Calculated properties

CH3C(CH2)OH adsorbed on W(110) | rev-vdW-DF2 | minimum bond length from adsorbed-species carbon to surface tungsten 2.18 Å | minimum bond length from adsorbed-species hydrogen to surface tungsten 2.06 Å | minimum bond length from adsorbed-species oxygen to surface tungsten 2.26 Å | C–H bond length in the adsorbate 1.16 Å | maximum C–C bond distance in the adsorbate 1.52 Å | C–O bond length in the adsorbate 1.49 Å
aniline adsorbed on bare tetragonal W2N(001), of the β-Mo2N type, undissociated, 0.68 molecules/nm² | rev-vdW-DF2 (remark: the surface is metastable, as it has a lower form) | min. d(C–W), adsorbate C to surface W 2.25 Å